| Crystal | Symmetry | System | Method | Remark | Surface energy [J/m2] | measured |
|---|---|---|---|---|---|---|
| Zn3SSe2 | Cmc21 | (100) surface, 11.7 Å film | DFT (r2SCAN) | - | 0.39 | - |
| GaAl2N3 | P3m1 | (11-20) surface, 6.2 Å film | PET-OMat-S+D3(BJ) (machine-learned potential) | - | 2.50 | - |
| brookite (TiO$_{2}$) | - | (010) surface, 4.6 Å thin film | DFT-PBE | - | 0.59 | TiO2 (brookite, Pbca): mean surface energy = 1 J/m² (calorimetry) |
| monoclinic PbAu$_{2}$Na$_{2}$Ge | Cm | (010) surface, 9.3 Å thin film | PET-OMat-S (machine-learned potential) | - | 0.44 | - |
| hexagonal TiWC$_{2}$ | P-6m2 | (11-20) surface, 7.2 Å thin film | DFT-PBE | doubtful: it includes the strain energy of another functional's geometry | 2.23 | - |
| rhombohedral SnPbSSe | R3m | (11-20) surface, 8.5 Å thin film | DFT-PBE | - | 0.17 | - |
| cassiterite (SnO$_{2}$) | - | (100) surface, 9.7 Å thin film | MACE-MPA-0+D3(BJ) (machine-learned potential) | - | 1.48 | - |
| monoclinic Mo$_{5}$W$_{2}$ | C2/m | (110) surface, 13.0 Å thin film | EAM (force field) | - | 2.52 | - |
| CoCu2 | P-3m1 | (0001) surface, 6.3 Å film | DFT-PBE | - | 1.43 | - |
| orthorhombic Ga$_{3}$P$_{2}$As | Imm2 | (100) surface, 3.9 Å thin film | DFT-PBEsol | - | 0.65 | - |
| tetragonal PdCo$_{2}$ | I4/mmm | (110) surface, 7.5 Å thin film | MACE-MPA-0 (machine-learned potential) | - | 1.85 | - |
| monoclinic GeSn$_{2}$N$_{4}$ | P2$_{1}$/m | (010) surface, 6.6 Å thin film | SevenNet-l3i5 (machine-learned potential) | - | 1.44 | - |
| tetragonal Zr$_{2}$CN | P4/nmm | (100) surface, 8.2 Å thin film | DFT-PBEsol | - | 3.24 | - |
| tetragonal ZrS | P4/nmm | (001) surface, 5.4 Å thin film | PET-OMAD-S (machine-learned potential) | - | 0.26 | - |
| tetragonal Ni$_{3}$Co$_{2}$Fe | P4mm | (110) surface, 3.5 Å thin film | DFT-PBEsol | - | 2.72 | - |
| trigonal Sn$_{3}$CGe$_{2}$ | P3m1 | (11-20) surface, 6.2 Å thin film | DFT (r2SCAN) | - | 0.47 | - |